Calculated properties

Formula & Space group & Case & Method & Remark & Result \\
\hline
Sr$_{2}$PdCuAs$_{2}$ (strontium palladium copper arsenide) & P-6m2, #187 & - & PBEsol & - & electronic density of states near the Fermi level (within about 0.2 eV) 0.276 states/eV per atom; isotropic shear modulus μ (Hill approximation) 37.40 GPa; Young's modulus E in the Hill approximation 94.92 GPa; second-order elastic constant C$_{11}$ 148.2 GPa; second-order elastic constant C$_{12}$ 70.37 GPa; second-order elastic constant C$_{13}$ 30.81 GPa \\
Cd$_{2}$HfSnO$_{6}$ (cadmium hafnium tin oxide) & P2$_{1}$/c, #14 & - & PBEsol & - & mean atomic volume 12.2 Å3/atom \\
PdAu$_{4}$In intermetallic & C2/m, #12 & - & r²SCAN+SOC & - & electronic density of states near the Fermi level (within about 0.4 eV) 0.312 states/eV per atom \\
Zr$_{6}$MoRh intermetallic & I4/mmm, #139 & - & PBEsol & - & second-order elastic constant C$_{33}$ 161.5 GPa; second-order elastic constant C$_{44}$ 43.04 GPa; Poisson's ratio from the Hill-averaged bulk and shear moduli 0.330; longitudinal wave velocity of the polycrystalline aggregate 4.832 km s⁻¹; transverse acoustic velocity v$_{T}$ in polycrystalline form 2.435 km s⁻¹; Debye temperature Θ$_{D}$ from the average sound velocity 300.7 K \\
ordered Mg$_{0.6}$Zn$_{0.2}$Hg$_{0.2}$S$_{0.2}$Te$_{0.8}$ & Cm, #8 & - & PET-MAD-S 1.6+D3(BJ) (machine-learned potential) & - & K$_{0}$ 41 GPa \\
Y2Rh3PdIn2 & P3m1 & neutral Pd interstitial, 32-atom cell, from the pure elements & r²SCAN-L & doubtful: it includes the strain energy of another functional's geometry & ΔE$_{f}$ -0.58 eV \\
Mg$_{2}$HgSe$_{3}$ (magnesium mercury selenide) & Cc, #9 & - & MS0 & doubtful & hole eff. mass (directional harmonic avg.) 0.522 m₀ \\
davemaoite (CaSiO$_{3}$) & Pm-3m, #221 & Ce substituting for Ca, on 1 of 8 sublattice sites & MACE-MPA-0 (machine-learned potential) & - & substitutional energy 1.01 eV \\